Compound; Symmetry; System; Method; Remark; Result
F on O's site in amorphous InGaZnO4 (cooled at 270 K/ps); -; at an O site originally bonded to Zn at 1.87 Å, Zn at 1.98 Å, In at 2.08 Å, In at 2.22 Å; DD-PBE0; "a learned potential made the glass; not checked against measurements; one site in one model"; "ΔE_rxn of O vacancy filling (½F2 reference, charge 0 → +1, EF = EC, negative when favored) -3.88 eV; ΔE_rxn of O vacancy filling (½F2 reference, charge +2 → +1, EF = EC, negative when favored) -5.43 eV"
scission of surface-bound Ti(HI)(NH)I into surface-bound Ti(NH)I and HI on the N/Ti termination of TiN(100); -; -; rev-vdW-DF2; this method puts whole depositions too far uphill; reaction energy for separately adsorbed reactants and products 0.29 eV
the reaction WOBr* → WBr* + O* on W(110); -; -; r2SCAN+rVV10//rev-vdW-DF2; "the same calculation in rev-vdW-DF2 missed its lab check; further bonds break past the saddle"; energy barrier for the surface reaction from the adsorbed initial state 0.99 eV
diamond cubic silicon; -; C_Si–Co_i center, charge 0, spin 1/2, about C2v symmetry, nucleus: Si with 4 Si at 2.35 to 2.36 Å, 4.56 Å from the atom with the most spin, mean of 4 alike; r2SCAN on HSE06 geometries; -; net unpaired spin inside the atomic Voronoi polyhedron 0.012 electrons
gas-phase fragmentation of the RuH2Cl⁻ anion to RuH2⁻ and atomic chlorine; -; -; ωB97M-V//ωB97X-D3(BJ); not checked against measurements; dissociation energy D_0 4.73 eV
V_O near the a-HfO2/1L-WSe2 interface; -; 2.0 Å into the amorphous HfO2 from interface 1, total charge 0, reaction: the O vacancy + H2 → 2 H on its cations; HISS; "one path at one site in one model; the H2 is bound to the site; not checked against measurements"; final-state energy, EFS, with the bare neutral site and H2 in the gas phase as the energy zero -1.94 eV
gaseous HCNH; -; name: iminomethyl radical; ωB97M-V without VV10//ωB97X-D3(BJ); -; μ 0.46 D
Pd3Pb2As; Cmc21; r2SCAN-optimized geometry, lattice parameters a > b > c; r2SCAN + SOC; -; G/A (ballistic) across (111) 0.305 ×10¹⁵ S/m²
2H-aluminum nitride; -; V_N–H_i center, energetically preferred configuration in each charge state; DD-r2SCAN; not checked against measurements; "relaxation volume ΔV_rel of the 0 charge state 1.7 Å3; dE_f/dε for biaxial strain in the (001) plane, tension positive, q = 0 -21 meV/%; strain derivative of the defect formation energy for uniaxial stress along [100] (tensile strain positive), charge state 0, minimum over defect orientations -15 meV/%; rate of change of the formation energy with uniaxial-stress tensile strain along [100], q = 0, highest value over orientations -4 meV/%"
silicon oxycarbide (amorphous, 9 at% C, 0 at% H, model formula Si42C10O64); -; reaction Si-O + H2O → Si-OH + H-O of one molecule with one Si-O bond, a single typical 1.63 Å bond between the attacked Si (bound to 3 O, 1 C) and the leaving O (bound to 2 Si, bond angle 139°); r2SCAN+rVV10; "this method missed its lab check on reaction energies; the glass is a bond-switching model; other bonds change too"; reaction energy ΔE referenced to the isolated molecule and the bare glass, negative if favorable 0.34 eV
elementary step *MoO2Cl2 + *AlH3 → *AlH3Cl + *MoO2Cl on the Mo(110) surface; -; -; optB88-vdW//rev-vdW-DF2; "this method puts whole depositions too far uphill; a bond is so stretched that an adsorbate may be little more than its pieces"; reaction energy for separately adsorbed reactants and products 0.10 eV
germanium-I; -; N_Ge–P_Ge center, energetically preferred configuration in each charge state; DFT-r2SCAN; -; "relaxation volume ΔV_rel of the 0 charge state -22.3 Å3; dE_f/dε for biaxial strain in the (001) plane, tension positive, q = 0 130 meV/%; strain derivative of the defect formation energy for uniaxial stress along [110] (tensile strain positive), charge state 0, minimum over defect orientations -11 meV/%; rate of change of the formation energy with uniaxial-stress tensile strain along [110], q = 0, highest value over orientations 139 meV/%"
gas-phase dissociative electron attachment e⁻ + BMe2(OAc) → BMe(OAc)⁻ + CH3; -; -; r2SCAN-D4//ωB97X-D3(BJ); not checked against measurements; thermochemical threshold Eth(0 K) 2.71 eV
ferroelectric orthorhombic zirconia; -; Pd_i; DFT-HSE06; "a lower state may be missing; less sure for a partly filled d or f shell; the host's gap may be too narrow; this method missed its lab check"; "(4+/2+) CTL above the VBM 1.31 eV; (4+/2+) CTL below the CBM 4.22 eV; (2+/1+) CTL above the VBM 2.52 eV; (2+/1+) CTL below the CBM 3.01 eV; (1+/0) CTL above the VBM 2.96 eV; donor ionization energy (1+/0) 2.57 eV"
the gas-phase ion-pair formation e⁻ + Zn(OSiMe3) → Zn⁺ + OSiMe3⁻ + e⁻; -; -; ωB97M-V//ωB97X-D3(BJ); not checked against measurements; thermochemical threshold Eth(0 K) 8.48 eV
3rd TS for Si-O cleavage with OH⁻(aq) as the etching species and the SiF3-OSiH3 cluster standing in for SiO2; -; "3 further explicit waters, etchant at 1 mol/L, associative path; at this point: 2 H transfers"; ωB97M-V/SMD//B3LYP-D4; -; "Si(central)–O(leaving) Wiberg index 0.43; net atomic charge of the silicon centre from intrinsic atomic orbitals 1.92 e; net atomic charge of the leaving O from IAO population analysis -0.93 e"
α-cristobalite SiO2(101) with 4.9 Q³ silanols/nm²; -; "C atom (in CH2O; bonded to 2 H and O, and to O of the surface) of reacted HCHO (turned into CH3O2 (with OH from the slab, on Si)), adsorbate coverage of 0.61 per nm²"; PBEsol ΔSCF on r2SCAN+rVV10 geometries; "not checked against measurements; other products may be lower"; ΔBE(C 1s) vs. C bonded to 2 H and O in HCHO(g) -0.75 eV
single Au atom adsorbed on the (10-1) surface (Al/Au termination) of P21/m-structured AuAl; -; lowest-energy termination of the ideal cut, indices refer to the β = 92° cell; RPBE + transition-state theory with r2SCAN vibrations; "the same calculation in r2SCAN missed its lab check on pure metals' adatoms; a lower path may exist; may depend on the cell's size; this ideal face wouldn't be stable in equilibrium"; log10[Dd (cm²/s)] across [010] at T = 300 °C -5.9
a-Si3N4 with 4.3 NH2/nm² and 4.3 NH/nm²; -; reaction N-H* + SiCl4 → N-SiCl3* + HCl, supercell area of 1.16 nm²; HSE06-D3(BJ)//r2SCAN+rVV10; "not checked against measurements; its edge-sharing tetrahedra may be unusually reactive; one patch of a glass that a learned potential made; the adsorbed by-product has given its proton to another atom; the slab has a lower form"; "ΔE_rxn (separated reactants → adsorbed products) -2.12 eV; desorption energy E_des of the gas-phase product 1.38 eV"
gaseous CuCp(OH)⁺; -; triplet, cation of: (cyclopentadienyl)(hydroxo)copper; ωB97X-D3(BJ); -; ZPVE 2.578 eV
Ge_Sn in free-standing monolayer 1T-SnSe2; -; -; rev-vdW-DF2; "a lower bound, as the guest's own compounds aren't counted; not checked against measurements"; "formation energy at q = 0 under tin-rich conditions with diamond-cubic germanium as the Ge source 0.77 eV; formation energy at q = 0 under selenium-rich conditions with diamond-cubic germanium as the Ge source -0.04 eV"
tetragonal rutile tin dioxide; -; F_i, at the energy minimum of the migration path; DFT-HSE06; not checked against measurements; "V_rel (q = -1, EF = VBM) 2.3 Å3; defect relaxation volume in charge state -1 at EF = E_CBM -6.5 Å3"
scandium trialuminide (Al3Sc); Pm-3m; Ta_Al at the (111) APB, 1/2[1-10] translation across the fault plane; r2SCAN (VASP); -; relaxation volume at a bulk-like site far from the fault plane 5.9 Å3
aqueous oxidation of the Si-Si bond of Si(BH3⁻)(SiH3)(OH)-SiH3 (a cluster model of silicon with boron) by H2O2; -; one-step oxidation, [etchant] = 1 M, 3 extra explicit H2O; ωB97M-V/SMD//B3LYP-D4; this method missed its lab check; "Gibbs free energy of the reactant complex relative to the separated reactants at 25 °C 16.6 kJ/mol; Gibbs energy of the transition state relative to the separated reactants (2 Si-O bonds form, Si-Si breaks, O-O breaks and 5 H transfers, 25 °C) 129.9 kJ/mol; relative free energy of the product complex (PC) at 25 °C, with the sum of the isolated reactants set to zero -507.9 kJ/mol"
the aqueous conversion of [In(CH3N5)(OH)(H2O)4]²⁺ (octahedral, singlet, ligand bound by 1 ring N, protonated at ring N) to [In(CH3N5)(OH)(H2O)5]²⁺ (pentagonal bipyramidal, singlet, ligand bound by 1 ring N, protonated at ring N); -; "balanced by liquid water; ligand, in any protonation state: 5-aminotetrazolate"; r2SCAN-D4/SMD//B3LYP-D4 with no outer waters; not checked against measurements; ΔG° at 25 °C 20.9 kJ/mol
C54 TiSi2(001) under a thin melt-quenched Ru layer; -; layer of 30 atoms per nm², mean of 2 samples, 157 Å² surface cell, with a the shortest axis and c the longest; DFT-r2SCAN; "not checked against measurements; a learned potential made the layer; the bare face reconstructs in this cell; so thin a layer can crystallize, which makes the result depend on the cell"; "k∥-conserving fraction of electron reflection 0.49; interband reflection probability of electrons 0.47"
amorphous HfO2 surface with an OH density of 6.7 nm⁻²; -; "reaction C3H9OSi* + H* → C3H10OSi at a full inhibitor layer of hexamethyldisilazane (bound by SiMe3(NHSiMe3) + H* → SiC3H9* + SiC3H11N; 2.5 per nm²), supercell area of 1.19 nm²"; transition-state theory on r2SCAN+rVV10; "this method missed its lab check on layers' densities and losses; one patch of a glass that a learned potential made"; "Arrhenius activation energy Ea,f of the forward step, T = 250 °C 0.71 eV; common logarithm of the preexponential factor (in s⁻¹) of the forward rate constant at 250 °C 12.4; log10 of the forward rate constant in s⁻¹ at 250 °C 5.6; Arrhenius activation energy for desorption of the gaseous product at 250 °C 1.41 eV; log₁₀ of the Arrhenius prefactor for desorption of the gaseous reaction product, in s⁻¹, at 250 °C 18.4; 250 °C desorption rate constant of the gaseous product, as log10(k/s⁻¹) 4.8"
CH3 adlayer on the Al/Co-terminated CoAl(110) surface; -; A = 0.91 nm²; r2SCAN+rVV10//rev-vdW-DF2; "not checked against measurements; a forced packing, past saturation; the slab's lower magnetic state isn't used"; coverage-averaged adsorption energy at 13.2/nm², per adsorbate, negative when stable -0.98 eV
K + Te system (two neutral atoms in free space); -; lowest-energy state found, zero impact parameter, as a function of c.m. collision energy; scalar-relativistic Hartree-Fock; not checked against measurements; "internuclear separation at closest approach for E = 1000 eV 0.605 Å; internuclear separation at closest approach for E = 3000 eV 0.4097 Å"
initially clean Ni(111) after adsorption of 19.2 H atoms per nm²; -; cell area 0.62 nm²; r2SCAN+rVV10; this method missed its lab check on level shifts; "work function Φ 5.09 eV; change in surface work function compared with the surface before modification 0.15 eV"
4H-silicon carbide; P63mc; C_i–N_i center, 4H polytype, charge 0, spin 1/2, about C1 symmetry, nucleus: Si with 4 C at 1.85 to 1.90 Å, 2.76 Å from the atom with the most spin; DD-PBE0 on HSE06 geometries; "this charge is never the stable one; the isotropic part lacks core polarization"; "²⁹Si Fermi contact term -114 MHz; ²⁹Si anisotropic hyperfine parameter b (with A∥ = a + 2b) -7.55 MHz"
the reaction AlClF2* → AlClF* + F* on Al-terminated RuAl(100); -; -; r2SCAN+rVV10//rev-vdW-DF2; this method puts whole depositions too far uphill; reaction energy for separately adsorbed reactants and products 1.20 eV